1. pristine Cu(111) after an uptake of 1.5 I atoms nm⁻², recoil ejection of I from the surface, 3.231 eV primary knock-on atom I in the topmost position, 3 I–Cu bonds to the slab, directed along the normal toward vacuum, 0.66 nm² cell, 0 K, one simulation: r2SCAN molecular dynamics perpendicular kinetic energy E⊥ of I at 24.49 fs 2.71 eV, perpendicular kinetic energy E⊥ of I at 53.04 fs 1.89 eV, perpendicular kinetic energy E⊥ of I at 87.46 fs 1.18 eV, perpendicular kinetic energy E⊥ of I at 123.33 fs 0.76 eV, perpendicular kinetic energy E⊥ of I at 177.14 fs 0.49 eV